Calculated properties

[DFT (PBEsol)] gamma-manganese dioxide (space group C2/m, #12), (001) facet, 19.6 Å thick (remark: not the ground state): maximum spin magnetic moment on a single atom = 2.588 μ_B
[r2SCAN meta-GGA] perovskite-type cadmium metagermanate, (001) facet, 10.5 Å thick: electron affinity (EA) = 5.24 eV
[vdW-DF3-opt1] BaSrCa2Sn2 (space group Pmn2_1, #31) (remark: doubtful: it includes the strain energy of another functional's geometry): mixing enthalpy with respect to Pnma BaCaSn and Pnma SrCaSn = 3.166 meV/atom
[DFT (PBEsol)] MoFe2Pt3 (space group P4/mmm): net magnetic moment μ = 1.09 μB per atom
[HSE06 hybrid DFT] Al2Si2O7 (space group P2_1/c, #14), (010) facet, 14.0 Å thick: calculated Eg (direct) = 6.104 eV
[DFT (PBEsol)] Ni2Zr3Ge4 (space group C2/m, #12): elastic-constant Debye temperature TD = 362.9 K
[r²SCAN+rVV10] Sc3Zr3MnSb2 (space group P-62m, #189), neutral point defect Va_Sb, supercell size: 27 atoms: DOS near EF (about ±0.4 eV) = 0.844 states/eV per atom, spin polarization P close to the Fermi level = 26.61 %, total magnetic moment per cell = 5.857 μ_B, maximum spin magnetic moment on a single atom = 3.062 μ_B
[r2SCAN meta-GGA] Mn2Ni9Sb (space group P4/mmm): DOS near EF (about ±0.4 eV) = 0.594 states/eV per atom, spin polarization P close to the Fermi level = -26.63 %, maximum spin magnetic moment on a single atom = 3.592 μ_B
[DFT (PBEsol)] Ag2In2SiS6 (space group Cc, #9), neutral point defect Va_S (site 1 of 6), supercell size: 44 atoms: calculated largest spacing between adjacent energy levels near the Fermi level = 1.143 eV, calculated energy gap between occupied and unoccupied states = 1.143 eV; vs experiment: undoped Ag2In2SiS6 (monoclinic, Cc): band gap 2.41 eV
[r2SCAN meta-GGA] CuAu2Te4 (space group C2/m, #12): DOS near EF (about ±0.2 eV) = 0.443 states/eV per atom
[HSE12s] TiFe2Al5 (space group I4/mmm, #139), (100) facet, 3.9 Å thick (remark: doubtful: it includes the strain energy of another functional's geometry): surface energy per unit area = 1.60 J m-2
[HISS+SOC] MgCdSe2 (space group Cm, #8), (010) facet, 6.4 Å thick: calculated E_gap = 3.27 eV
[PET-MAD-S 1.6+D3(BJ) (machine-learned potential)] SnGe3S4Se4 (space group P222, #16) (remark: doubtful: it relaxed to a cell whose proportions differ from the given one's by over 8%): max. Γ phonon freq. (computed cell) = 441.1 cm^-1, mixing enthalpy with respect to Pccm SnSSe and Pccm GeSSe = 8.253 meV/atom
[HSE06 hybrid DFT] MnCo4In3 (space group C2/m, #12): net magnetic moment μ = 1.29 μB per atom
[HSE06 hybrid DFT] Ba3Ga2Ge2 (space group Immm, #71), (010) facet, 7.5 Å thick (remark: doubtful: it includes the strain energy of another functional's geometry): surface energy per unit area = 0.83 J m-2
[MACE-MPA-0 (machine-learned potential)] MgPb2S2Se (space group P3m1, #156), neutral point defect Va_S (next to 3 Mg and 3 Pb), 24-atom supercell, referenced to the pure elements: defect formation enthalpy ΔHf = 2.28 eV
[MACE-MPA-0 (machine-learned potential)] Mg4Au5Al (space group P4/mmm, #123): C44 = 41.92 GPa, isotropic Poisson ratio (VRH) = 0.359, polycrystalline longitudinal elastic wave velocity vl = 3.313 km s⁻¹, transverse elastic wave velocity in the polycrystal = 1.553 km s⁻¹, elastic-constant Debye temperature TD = 199.9 K
[OFR2] LuVO4 (space group C2/c), Ir substituting for V, 1 in 4: total magnetic moment per cell = 1.999 μ_B, maximum spin magnetic moment on a single atom = 1.019 μ_B
[PBEsol+DMFT] CrIr (space group P4/mmm, #123), (101) facet, 4.3 Å thick: calculated E_gap = 0.00 eV
[DFT (PBEsol)] CrMnAl (space group I4mm, #107), (100) facet, 7.1 Å thick (remark: doubtful): surface energy per unit area = 3.06 J m-2
[mBEEF] LaPtI (space group P-3m1), sheet, 1 layer: calculated Eg (direct) = 1.462 eV
[r2SCAN meta-GGA] IrAsSe (space group P2_13, #198): V/N = 17.8 Å³/atom
[DFT (PBEsol)] Y8GaP3Se4 (space group R-3m, #166), point defect Te_Se (site 2 of 2), 1/8 substitution: DOS near EF (about ±0.4 eV) = 0.314 states/eV per atom
[r2SCAN meta-GGA] HfScZnAl3 (space group R3m): D_calc = 5.985 g/cm3, average nearest-neighbor distance = 2.758 Å, mean Sc–neighbor distance (16 nearest neighbors) = 3.116 Å, mean Hf–neighbor distance (16 nearest neighbors) = 3.115 Å
[DFT (PBEsol)] LaCuIn (space group P-62m), (10-10) surface, 6.4 Å film: DOS near EF (about ±0.2 eV) = 0.981 states/eV per atom
[HSE06 hybrid DFT] CdIn2GeO6 (space group R3, #146), neutral point defect Va_In (site 1 of 2), supercell size: 40 atoms: calculated energy gap between occupied and unoccupied states = 1.780 eV, total magnetic moment per cell = 3 μ_B, maximum spin magnetic moment on a single atom = 0.580 μ_B
[r2SCAN meta-GGA] Y4C5 (space group Pbam), B substituting for C (site 1 of 3), 1 in 20: substitution energy = 1.16 eV
[r2SCAN meta-GGA] Cs6AlSb3 (space group P2_1/m, #11), (010) facet, 9.7 Å thick: surface energy per unit area = 0.27 J m-2
[r2SCAN meta-GGA] BaSrPdAg (space group F-43m, #216), (110) facet, 8.1 Å thick: work function = 2.39 eV
[PET-OMAD-S (machine-learned potential)] Na2CdSiSe4 (space group I-42m): Voigt–Reuss–Hill shear modulus = 12.93 GPa, Young's modulus E in the Hill approximation = 33.85 GPa, C11 = 40.19 GPa, C12 = 24.57 GPa, C13 = 14.28 GPa, C33 = 86.74 GPa
[r2SCAN meta-GGA] RbBe2F5 (space group C2, #5): calculated largest spacing between adjacent energy levels near the Fermi level = 8.228 eV, calculated energy gap between occupied and unoccupied states = 8.228 eV
[rev-vdW-DF2] Ta2W2Se7Te (space group Pm, #6), neutral point defect Se_i, 24-atom supercell, referenced to the pure elements (remark: doubtful: it includes the strain energy of another functional's geometry): defect formation enthalpy ΔHf = 2.11 eV